Calculated properties

S substituting for Ti at the (131) twin boundary in C54 TiSi2, 2.74 solute atoms per nm², with a the shortest axis and c the longest by r2SCAN + Landauer transport (remark: this method missed its lab check on pure metals' clean boundaries; the solute changed the boundary's structure; may not be converged) -> specific resistance added to the clean boundary's 0.17 fΩ m², specific resistance 2.11 fΩ m², mean electron reflection probability 56.8 %, Landauer conductance per area 0.2693 ×10¹⁵ S/m²
RhO(EtCp) adsorbed on Rh(111) by rev-vdW-DF2 -> shortest bond from adsorbate Rh to surface Rh 2.55 Å, shortest bond from adsorbate O to surface Rh 2.00 Å, longest C-C bond length within the adsorbate 1.53 Å, longest Rh-C bond length within the adsorbate 2.25 Å, Rh-O bond length within the adsorbate 2.02 Å
amorphous InGaZnO$_4$ with 6.9 OH groups/nm², N atom (bonded to 2 C and Si, and to Zn of the surface) of intact adsorbed SiMe2(NMe2)2, surface coverage 0.86 nm⁻² by r2SCAN on r2SCAN+rVV10 geometries (remark: one small patch, and a learned potential made the glass; the surface is metastable, as it has a lower form; a bond of the surface opens) -> Bader charge of N (ground state) -1.45 e, Bader charge of N (with the core hole, counting its charge) -1.29 e, adsorbate's gain of Bader electrons with the core hole (which overstates the charge transfer) 0.17
clean Mo(110), reaction Ta(NMe2)5 → TaC8H23N4* + C2H6N* + H* (in which further bonds part too; Ta(NMe2)5 = pentakis(dimethylamido)tantalum), A = 1.12 nm², P = 10 Pa by transition-state theory on rev-vdW-DF2//r2SCAN+rVV10 (remark: this method missed its lab check on sticking probabilities; a lower path may exist; other bonds change too; the adsorbed molecule has a nearly broken bond) -> Arrhenius activation energy of the reaction from the adsorbed state (250 °C) 0.11 eV, log10 of the rate constant of the reaction from the adsorbed state in s⁻¹ (250 °C) 12.3
Ru [P63/mmc], In on Ru's site at the basal ⟨a⟩ edge dislocation, Burgers vector 1/3⟨11-20⟩, line along ⟨1-100⟩, glide plane (0001), one defect per 9.3 Å of line by RPBE on PBEsol geometries (remark: the same calculation in r2SCAN missed its lab check in other metals) -> binding energy to the dislocation (positive if they attract) 1.98 eV
CHCHCCCH adsorbed on Si-terminated IrSi(011) (axes b < a < c) by optB88-vdW//rev-vdW-DF2 (remark: the same calculation in rev-vdW-DF2 missed its lab check) -> formation energy (against CH4(g) and H2(g)) 6.26 eV
gas-phase reaction InCl2(NHtBu) → InCl2(NH2) + Me2C=CH2 by PBE0-D3(BJ) -> magnitude of the transition state's imaginary frequency 1898 cm-1, C-H distance in the transition state (breaking bond) 1.566 Å, N-C distance in the transition state (breaking bond) 1.558 Å, N-H distance in the transition state (forming bond) 1.195 Å
SiO2 on the polar faces of 4H-SiC (model 4), C atom (bonded to 1 C at 1.53 Å and 3 Si at 1.92 to 2.03 Å; 0.8 Å from the defect's centre; 1.3 Å into the 4H-SiC from the interface at the Si face (0001) of 4H-SiC) at a regular C-C bond (charge +2; 1.2 Å into the 4H-SiC from the interface at the Si face (0001) of 4H-SiC) in a stack by PBEsol ΔSCF on HSE06 geometries (remark: atoms' shifts narrowly missed their lab check; one small model of the interface; a bond of the stack has broken; a final state kept from drawing electrons into an empty level) -> core-level C 1s binding-energy shift (relative to the mean line inside the 4H-SiC without the defect) 2.06 eV, initial-state part of the C 1s shift (relative to the mean line inside the 4H-SiC without the defect) 2.14 eV, final-state (screening) part of the C 1s shift (relative to the mean line inside the 4H-SiC without the defect) -0.08 eV
reaction TaCl5(g) + 3/2 [AlCl3]2(g) + 7 H2(g) → Al3Ta(s) + 14 HCl(g) by r2SCAN+rVV10//rev-vdW-DF2 (remark: this method missed its lab check, putting depositions too far uphill) -> electronic reaction energy 14.22 eV, reaction free energy with each gas at 1 bar (200 °C) 11.05 eV, reaction free energy with each gas at 1 bar (300 °C) 10.39 eV, reaction free energy with each gas at 1 bar (400 °C) 9.74 eV
dissociation of adsorbed MoI$_2$ into MoI* and I* on Si-terminated Mo$_3$Si(110) by optB88-vdW//rev-vdW-DF2 (remark: this method puts whole depositions too far uphill) -> reaction energy (each species adsorbed separately) 0.45 eV
aqueous cleavage of the Si-O bond of Si(C(CH3)3)(OH)2-OSiH3 (a cluster model of a low-k film or a silane's monolayer) by OH⁻, 3 extra explicit H2O, [etchant] = 1 M, associative pathway by r2SCAN-D4/SMD//B3LYP-D4 (remark: this method missed its lab check) -> Gibbs energy barrier at 25 °C (largest rise from the reactants or any minimum reached first) 76.0 kJ/mol, log10 of the Eyring rate per bond in s⁻¹ (25 °C, 1 mol/L of etchant) -0.5
amorphous TiO$_2$ with 4.1 OH/nm², reaction O-[C3H9Si]* + HfCl4 → O-HfCl3* + [C3H9Si]Cl at a full inhibitor layer of (dimethylamino)trimethylsilane (bound by SiMe3(NMe2) + H* → SiC3H9* + C2H7N; 3.4 per nm²), A = 1.46 nm², P = 10 Pa by transition-state theory on rev-vdW-DF2//r2SCAN+rVV10 (remark: not checked against measurements; from a constrained structure, not a true saddle; one patch of a glass that a learned potential made; the top may be a constrained point on the way into the layer; with estimated vibrations) -> Arrhenius activation energy of the reaction from the adsorbed state (250 °C) 0.63 eV, log10 of the rate constant of the reaction from the adsorbed state in s⁻¹ (250 °C) 6.0, log10 of the reaction probability per collision (250 °C) -7.7
amorphous HfO$_2$ with 6.7 OH/nm², reaction O-H* + MoO2Cl2 → O-MoO2Cl* + HCl at a full inhibitor layer of (dimethylamino)trimethylsilane (bound by SiMe3(NMe2) + H* → SiC3H9* + C2H7N; 2.5 per nm²), less one molecule per cell,, supercell area of 1.19 nm² by HSE06-D3(BJ)//r2SCAN+rVV10 (remark: not checked against measurements; one patch of a glass that a learned potential made) -> transition-state energy (relative to the separated reactants) -1.02 eV, activation barrier (from the adsorbed state) 0.73 eV, shift of the transition-state energy by the inhibitor (inhibited less uninhibited surface, each at its best site) 0.14 eV, reaction energy (from the separated reactants to the adsorbed products) -1.38 eV, reaction energy (from the separated reactants to the separated products) -0.94 eV
Sc-doped polar orthorhombic (Pca2_1) ZrO$_2$ with Sc on 6.25% of cation sites, compensating vacancies on 1.56% and uncompensated vacancies on 3.12% of the O sites, fully relaxed, single Zr$_{30}$Sc$_2$O$_{61}$ SQS by DFT-r2SCAN (remark: not checked against measurements) -> Hill bulk modulus 197 GPa, Hill shear modulus 95 GPa
near-interface O vacancy with both H and F added, for a-HfO$_2$ on a-In$_2$O$_3$, distance from interface 1 into the amorphous In$_2$O$_3$: 0.6 Å by DFT-HSE06 (remark: one site in one model; a lower structure may be missing; its depth differs with its charge; not checked against measurements) -> passivation reaction energy (negative if exothermic) exchanging atoms with H2 molecules and F2 molecules (Fermi level at mid-gap of amorphous In2O3) -4.88 eV, passivation reaction energy (negative if exothermic) from HF (Fermi level at mid-gap of amorphous In2O3) -1.97 eV
reaction Ti(HN(CH3)2)(N(CH3)2)2(NH2)(Cp)* → Ti(N(CH3)2)2(NH2)(Cp)* + HN(CH3)2* on N/Ti-terminated TiN(100) by harmonic transition-state theory on rev-vdW-DF2 (remark: this method missed its lab check on barriers) -> log10 of the forward rate constant in s⁻¹ (200 °C) 12.9, log10 of the forward rate constant in s⁻¹ (300 °C) 12.9, log10 of the forward rate constant in s⁻¹ (400 °C) 12.9, log10 of the backward rate constant in s⁻¹ (300 °C, per site at unit coverages) -3.7